First-principles data

r²SCAN gives cubic strontium nitride fluoride (Sr$_2$NF) in #227 an electric field gradient (EFG) V$_{zz}$ at strontium nuclei of 5.33 ×10²¹ V/m², a Sr quadrupolar asymmetry parameter η$_Q$ of 0.00, a Sr quadrupolar coupling constant C$_Q$ (absolute value) of 39.3 MHz, a highest NQR transition frequency for Sr of 6.56 MHz, an electric field gradient (EFG) V$_{zz}$ at nitrogen nuclei of -0.85 ×10²¹ V/m² and a N quadrupolar asymmetry parameter η$_Q$ of 0.00. r²SCAN+U predicts that trigonal TlSrMoF$_6$ in #163 has an electric field gradient (EFG) V$_{zz}$ at thallium nuclei of 1.34 ×10²¹ V/m², a Tl quadrupolar asymmetry parameter η$_Q$ of 0.00, an electric field gradient (EFG) V$_{zz}$ at strontium nuclei of 8.02 ×10²¹ V/m², a Sr quadrupolar asymmetry parameter η$_Q$ of 0.00, a Sr quadrupolar coupling constant C$_Q$ (absolute value) of 59.1 MHz and a highest NQR transition frequency for Sr of 9.85 MHz. r²SCAN predicts that rhombohedral thallium hexafluorophosphate (TlPF$_6$) in #148 has an electric field gradient (EFG) V$_{zz}$ at thallium nuclei of -0.42 ×10²¹ V/m², a Tl quadrupolar asymmetry parameter η$_Q$ of 0.00, an electric field gradient (EFG) V$_{zz}$ at phosphorus nuclei of -0.068 ×10²¹ V/m², a P quadrupolar asymmetry parameter η$_Q$ of 0.00, an electric field gradient (EFG) V$_{zz}$ at fluorine nuclei of 19.3 ×10²¹ V/m² and a F quadrupolar asymmetry parameter η$_Q$ of 0.08. r²SCAN gives YB in Pnma an electric field gradient (EFG) V$_{zz}$ at boron nuclei of -0.99 ×10²¹ V/m², a B quadrupolar asymmetry parameter η$_Q$ of 0.65, a B quadrupolar coupling constant C$_Q$ (absolute value) of 0.974 MHz and a highest NQR transition frequency for B of 0.520 MHz. r²SCAN+rVV10 predicts that monoclinic Ra$_2$VSe$_4$ in #11 has an electric field gradient (EFG) V$_{zz}$ at vanadium nuclei of 6.83 ×10²¹ V/m², a V quadrupolar asymmetry parameter η$_Q$ of 0.15, a V quadrupolar coupling constant C$_Q$ (absolute value) of 8.59 MHz and a highest NQR transition frequency for V of 1.84 MHz. r²SCAN gives hexagonal Zr$_5$Si$_3$N in #193 an electric field gradient (EFG) V$_{zz}$ at silicon nuclei of 3.86 ×10²¹ V/m², a Si quadrupolar asymmetry parameter η$_Q$ of 0.81, an electric field gradient (EFG) V$_{zz}$ at nitrogen nuclei of -1.29 ×10²¹ V/m², a N quadrupolar asymmetry parameter η$_Q$ of 0.00, a N quadrupolar coupling constant C$_Q$ (absolute value) of 0.637 MHz and a highest NQR transition frequency for N of 0.477 MHz. r²SCAN predicts that cubic BaZn$_3$Sn$_4$O$_{12}$ in #204 has an electric field gradient (EFG) V$_{zz}$ at barium nuclei of 0.00 ×10²¹ V/m², an electric field gradient (EFG) V$_{zz}$ at zinc nuclei of 16.8 ×10²¹ V/m², a Zn quadrupolar asymmetry parameter η$_Q$ of 0.04, a Zn quadrupolar coupling constant C$_Q$ (absolute value) of 49.5 MHz, a highest NQR transition frequency for Zn of 14.9 MHz and an electric field gradient (EFG) V$_{zz}$ at tin nuclei of 0.44 ×10²¹ V/m². r²SCAN+rVV10 predicts that Cr(C3H6O)2(SCN)2 in P-1 has an electric field gradient (EFG) V$_{zz}$ at sulfur nuclei of 20.0 ×10²¹ V/m², a S quadrupolar asymmetry parameter η$_Q$ of 0.12, a S quadrupolar coupling constant C$_Q$ (absolute value) of 33.6 MHz and a highest NQR transition frequency for S of 16.9 MHz. r²SCAN gives tetragonal BaPd$_2$SnSb in #129 an electric field gradient (EFG) V$_{zz}$ at barium nuclei of -1.35 ×10²¹ V/m², a Ba quadrupolar asymmetry parameter η$_Q$ of 0.00, a Ba quadrupolar coupling constant C$_Q$ (absolute value) of 7.72 MHz, a highest NQR transition frequency for Ba of 3.86 MHz, an electric field gradient (EFG) V$_{zz}$ at tin nuclei of -3.03 ×10²¹ V/m² and a Sn quadrupolar asymmetry parameter η$_Q$ of 0.00. r²SCAN predicts that orthorhombic CaYO(BO$_3$) in #62 has an electric field gradient (EFG) V$_{zz}$ at boron nuclei of 2.73 ×10²¹ V/m², a B quadrupolar asymmetry parameter η$_Q$ of 0.01, a B quadrupolar coupling constant C$_Q$ (absolute value) of 2.68 MHz and a highest NQR transition frequency for B of 1.34 MHz. r²SCAN gives monoclinic CuCrHfS$_4$ in #8 an electric field gradient (EFG) V$_{zz}$ at copper nuclei of -3.20 ×10²¹ V/m², a Cu quadrupolar asymmetry parameter η$_Q$ of 0.00, a Cu quadrupolar coupling constant C$_Q$ (absolute value) of 17.0 MHz, a highest NQR transition frequency for Cu of 8.51 MHz, an electric field gradient (EFG) V$_{zz}$ at chromium nuclei of -1.90 ×10²¹ V/m² and a Cr quadrupolar asymmetry parameter η$_Q$ of 0.31. r²SCAN gives Ca2Ir2Ga3Sn in Cm an electric field gradient (EFG) V$_{zz}$ at tin nuclei of 12.5 ×10²¹ V/m² and a Sn quadrupolar asymmetry parameter η$_Q$ of 0.07. r²SCAN gives orthorhombic SrPdAu in #74 an electric field gradient (EFG) V$_{zz}$ at strontium nuclei of 0.33 ×10²¹ V/m², a Sr quadrupolar asymmetry parameter η$_Q$ of 0.09, a Sr quadrupolar coupling constant C$_Q$ (absolute value) of 2.42 MHz, a highest NQR transition frequency for Sr of 0.404 MHz, an electric field gradient (EFG) V$_{zz}$ at palladium nuclei of -11.0 ×10²¹ V/m² and a Pd quadrupolar asymmetry parameter η$_Q$ of 0.09. r²SCAN predicts that monoclinic FeNi$_7$Pd$_2$ in #10 has an electric field gradient (EFG) V$_{zz}$ at iron nuclei of 2.10 ×10²¹ V/m², a Fe quadrupolar asymmetry parameter η$_Q$ of 0.03, an electric field gradient (EFG) V$_{zz}$ at palladium nuclei of 1.76 ×10²¹ V/m², a Pd quadrupolar asymmetry parameter η$_Q$ of 0.37, a Pd quadrupolar coupling constant C$_Q$ (absolute value) of 28.1 MHz and a highest NQR transition frequency for Pd of 8.22 MHz. r²SCAN predicts that Th2CoAu in P21/m has an electric field gradient (EFG) V$_{zz}$ at cobalt nuclei of 2.85 ×10²¹ V/m², a Co quadrupolar asymmetry parameter η$_Q$ of 0.90, a Co quadrupolar coupling constant C$_Q$ (absolute value) of 29.0 MHz and a highest NQR transition frequency for Co of 5.67 MHz. r²SCAN predicts that orthorhombic Ca$_2$LaRh in #62 has an electric field gradient (EFG) V$_{zz}$ at calcium nuclei of -1.56 ×10²¹ V/m², a Ca quadrupolar asymmetry parameter η$_Q$ of 0.84, a Ca quadrupolar coupling constant C$_Q$ (absolute value) of 1.54 MHz, a highest NQR transition frequency for Ca of 0.306 MHz, an electric field gradient (EFG) V$_{zz}$ at lanthanum nuclei of 10.2 ×10²¹ V/m² and a La quadrupolar asymmetry parameter η$_Q$ of 0.20.